DFT results

Calculations on ruthenium monosilicide [No. 221] (in uniaxial strain normal to (111), lateral lattice held) with DFT-r2SCAN (remark: past the first instability in r2SCAN) yield a d(Ru–Si) of the most stretched bond at tensile strain ε = 63% of 4.112 Å, a d(Ru–Si) of the most stretched bond at tensile strain ε = 66% of 4.188 Å, a d(Ru–Si) of the most stretched bond at tensile strain ε = 69% of 4.264 Å and a d(Ru–Si) of the most stretched bond at tensile strain ε = 72% of 4.339 Å.